Relaxed structures from a DFT study of the aqueous cleavage of the Si-Cl bond of Si(SiH3)3-Cl (a cluster model of silicon after a halogen's etch) by HF; 1 further explicit water

They can include metastable forms and fragments. Learned potentials proposed many of the starting structures.

The reactants' complex (1 Cl, 1 F, 12 H, 1 O and 4 Si atoms, singlet), relaxed in B3LYP-D4 in a continuum of water:
19
pbc="F F F"
Si 1.026 -1.956 0.324
Si 1.068 0.206 -0.606
Si -0.689 0.674 -2.095
Si 1.478 1.906 0.96
Cl 2.807 0.254 -1.862
F -3.125 -1.855 0.193
O -1.517 -0.206 1.145
H 2.31 -2.637 0.014
H -0.087 -2.751 -0.251
H 0.867 -1.889 1.799
H -1.922 1.082 -1.376
H -0.263 1.779 -2.993
H -0.978 -0.529 -2.918
H 2.69 1.558 1.747
H 0.33 2.081 1.884
H 1.725 3.183 0.241
H -1.324 -0.381 2.081
H -1.899 0.687 1.131
H -2.497 -1.206 0.58

The products' complex (1 Cl, 1 F, 12 H, 1 O and 4 Si atoms, singlet), relaxed in B3LYP-D4 in a continuum of water:
19
pbc="F F F"
Si -1.877 0.965 -2.005
Si 0.218 0.153 -1.306
Si 0.192 -2.083 -0.577
Si 1.397 1.645 0.08
Cl -1.469 0.225 1.261
F 1.124 0.107 -2.714
O 0.335 -0.667 3.257
H -2.222 2.244 -1.333
H -2.962 -0.018 -1.757
H -1.826 1.224 -3.473
H -1.183 -2.643 -0.568
H 0.785 -2.238 0.776
H 1.009 -2.904 -1.519
H 0.583 2.842 0.414
H 1.846 1.003 1.342
H 2.616 2.112 -0.642
H -0.338 -0.328 2.48
H 0.657 -1.56 3.018
H 1.116 -0.078 3.267

An intermediate (1 Cl, 1 F, 12 H, 1 O and 4 Si atoms, singlet), relaxed in B3LYP-D4 in a continuum of water:
19
pbc="F F F"
Si 1.084 -2.607 -0.258
Si 0.188 -0.45 -0.357
Si -2.076 -0.163 -0.868
Si 1.623 1.369 -0.677
Cl 0.443 -0.749 -2.858
F 0.008 -0.25 1.452
O -0.798 1.738 2.63
H 1.214 -3.092 1.146
H 0.215 -3.566 -0.988
H 2.438 -2.634 -0.871
H -2.262 0.985 -1.793
H -2.885 0.111 0.356
H -2.632 -1.383 -1.511
H 1.024 2.347 -1.623
H 2.931 0.922 -1.223
H 1.89 2.09 0.603
H -0.236 2.501 2.387
H -1.709 1.939 2.333
H -0.457 0.893 2.119

The products' complex (1 Cl, 1 F, 12 H, 1 O and 4 Si atoms, singlet), relaxed in B3LYP-D4 in a continuum of water:
19
pbc="F F F"
Si 2.069 0.41 0.649
Si -0.103 0.401 -0.259
Si -0.663 -1.598 -1.367
Si -1.775 1.257 1.154
Cl 1.851 1.472 -3.982
F -0.008 1.533 -1.516
O -0.233 -1.425 1.735
H 2.024 0.583 2.123
H 2.849 1.534 0.062
H 2.772 -0.862 0.341
H -1.837 -2.245 -0.727
H 0.477 -2.551 -1.341
H -1 -1.303 -2.785
H -2.901 0.295 1.272
H -1.227 1.524 2.509
H -2.303 2.534 0.6
H 1.054 1.526 -2.95
H 0.002 -1.147 2.635
H -1.05 -1.937 1.845
